crystal & symmetry & case & functional & remark & result \\
\hline
Ru2NbTi & P4/mmm, #123 & - & DFT (LDA) & - & near-Fermi-level density of states (DOS, window half-width ≈ 0.4 eV) 0.840 states/eV per atom \\
A15 Mo3Si & Pm-3n & Pt substituting for Si, 1 in 8 & DFT-PBEsol & - & near-Fermi-level density of states (DOS, window half-width ≈ 0.4 eV) 0.502 states/eV per atom \\
La4GeP2Se & P2/m, #10 & neutral O in an interstitial position, periodic cell with 32 atoms & DFT-PBEsol & - & near-Fermi-level density of states (DOS, window half-width ≈ 0.4 eV) 0.339 states/eV per atom \\
AlPd12Sc3 & P4/mmm, #123 & Au on the Pd site (site 2 of 5), substituted fraction x = 1/24 & DFT (r2SCAN) & - & near-Fermi-level density of states (DOS, window half-width ≈ 0.4 eV) 0.596 states/eV per atom \\
Pd9Fe2Nb & P4/mmm, #123 & - & DFT-PBEsol & not the ground state & near-Fermi-level density of states (DOS, window half-width ≈ 0.4 eV) 0.881 states/eV per atom; near-E_F spin polarization -44.34 %; maximum spin magnetic moment on a single atom 3.414 μB \\
cubic Rh2CuO4 & - & neutral Rh vacancy, periodic cell with 28 atoms & DFT-PBEsol & - & near-Fermi-level density of states (DOS, window half-width ≈ 0.4 eV) 0.812 states/eV per atom; net magnetic moment of the simulation cell (spin only) 0.000 μB; maximum spin magnetic moment on a single atom 0.000 μB \\
Ga3InZn4La2 & P-4m2, #115 & neutral Zn self-interstitial, periodic cell with 30 atoms & HSEsol & - & near-Fermi-level density of states (DOS, window half-width ≈ 0.4 eV) 0.214 states/eV per atom \\
Pd5Ni & C2/m & - & DFT (LDA) & - & near-Fermi-level density of states (DOS, window half-width ≈ 0.4 eV) 1.679 states/eV per atom; near-E_F spin polarization -30.46 %; maximum spin magnetic moment on a single atom 0.926 μB \\